First-principles data

Compound  Symmetry  System  Method  Result  experiment
quartz (SiO₂)  P3₁21  -  GGA-PBE  unit cell dimension a 5.029 Å; unit cell dimension c 5.518 Å; mass per unit volume 2.476 g/cm³; average distance from each atom to its closest neighbor 1.625 Å; minimum atomic pair distance r_min 1.625 Å  a = 4.913, c = 5.405 Å (quartz, 298 K), density = 2.648 g/cm³ (α-quartz)
(010) SnGe₂Te₃ surface  Cm  6.5 Å film  TPSS  E_vac − E_CBM 4.3 eV  -
MoSiC₂  P-4m2  Nb dopant on a Mo site, 1 in 8  GGA-PBE  average DOS within approximately ±0.4 eV of the Fermi level 0.632 states/eV per atom  -
Ta₂O₅ (tantalum oxide)  -  thin (010)-oriented layer, about 13 Å thick  HSE03  E_vac − E_CBM 4.5 eV  -